Computed values

Calculations on PdSnS2 in R-3m (on the lattice of PdSnSe2) with GGA-PBEsol yield an average nearest-neighbor distance of 2.686 angstrom and an average S-site bond length (6 nearest neighbors) of 2.757 angstrom.
Calculations on Na4RaP2 in R-3m (-3% uniaxial strain along [1-100], other dimensions held) with HSE06 yield an average nearest-neighbor distance of 2.921 angstrom, a shortest center-to-vertex distance in the Ra coordination polyhedron of 3.490 angstrom and a distance from Ra to its farthest first-shell neighbor of 3.679 angstrom.
Calculations on CrSnO2 in P63/mmc (+1.5% biaxial strain in the (11-20) plane, other dimensions held) with r²SCAN yield an average nearest-neighbor distance of 2.106 angstrom, a shortest center-to-vertex distance in the Cr coordination polyhedron of 2.030 angstrom and a distance from Cr to its farthest first-shell neighbor of 2.042 angstrom.
Calculations on Rb2ZrCl4Br2 in I4/mmm (on the lattice of Rb2TiCl4Br2) with r²SCAN yield an average nearest-neighbor distance of 2.754 angstrom and an average Zr-site bond length (6 nearest neighbors) of 2.517 angstrom.
Calculations on Al3N2As in P63mc (on the lattice of Ga3N2As) with r²SCAN yield an average nearest-neighbor distance of 2.012 angstrom and a mean first-shell distance at the Al site of 2.017 angstrom.
With r²SCAN, we obtain for wurtzite MgSe in P63mc (+1.5% biaxial strain in the (11-20) plane, other dimensions held) an average nearest-neighbor distance of 2.597 angstrom, a shortest center-to-vertex distance in the Mg coordination polyhedron of 2.597 angstrom and a distance from Mg to its farthest first-shell neighbor of 2.609 angstrom.
Calculations on InAl2P2As in I-4m2 (on the lattice of GaAl2P2As) with r²SCAN yield an average nearest-neighbor distance of 2.362 angstrom and an average In-site bond length (4 nearest neighbors) of 2.475 angstrom.
Calculations on NaGdSe2 in R-3m (-2.4% biaxial strain in the (0001) plane, other dimensions held) with GGA-PBEsol yield an average nearest-neighbor distance of 2.867 angstrom, a shortest center-to-vertex distance in the Na coordination polyhedron of 2.950 angstrom and a distance from Na to its farthest first-shell neighbor of 2.950 angstrom.
With r²SCAN, we obtain for BaCdPH in P63mc (on the lattice of BaCaPH) an average nearest-neighbor distance of 2.385 angstrom and a mean first-shell distance at the Cd site of 1.902 angstrom.
Calculations on KLuO2 in P63/mmc (+4.5% shear strain between [1-100] and [11-20]) with HSE06 yield an average nearest-neighbor distance of 2.364 angstrom, a shortest center-to-vertex distance in the Lu coordination polyhedron of 2.237 angstrom and a distance from Lu to its farthest first-shell neighbor of 2.287 angstrom.
Calculations on LaAu5F8 in I-4m2 (on the lattice of LaAg5F8) with HSE06 yield an average nearest-neighbor distance of 2.226 angstrom and an average Au-site bond length (4 nearest neighbors) of 2.434 angstrom.
Calculations on Pt3Ge in Pm-3m (on the lattice of Ni3Ge) with r²SCAN yield an average nearest-neighbor distance of 2.498 angstrom and an average Pt-site bond length (12 nearest neighbors) of 2.498 angstrom.
Calculations on Al3PAs2 in P3m1 (+2.4% biaxial strain in the (0001) plane, other dimensions held) with r²SCAN yield an average nearest-neighbor distance of 2.443 angstrom, a shortest center-to-vertex distance in the As coordination polyhedron of 2.475 angstrom and a distance from As to its farthest first-shell neighbor of 2.484 angstrom.
Calculations on MgSiO3 in Ibam (+3.38% shear strain between [001] and [010]) with r²SCAN yield an average nearest-neighbor distance of 1.682 angstrom, a shortest center-to-vertex distance in the Si coordination polyhedron of 1.614 angstrom and a distance from Si to its farthest first-shell neighbor of 1.636 angstrom.
With rVV10, we obtain for As2SnSe5 in P1 (on the lattice of Sb2SnSe5) an average nearest-neighbor distance of 2.501 angstrom and an average As-site bond length (3 nearest neighbors) of 2.490 angstrom.
With r²SCAN, we obtain for Cd2STe in P-4m2 (+3.6% uniaxial strain along [100], other dimensions held) an average nearest-neighbor distance of 2.674 angstrom, a shortest center-to-vertex distance in the Te coordination polyhedron of 2.827 angstrom and a distance from Te to its farthest first-shell neighbor of 2.839 angstrom.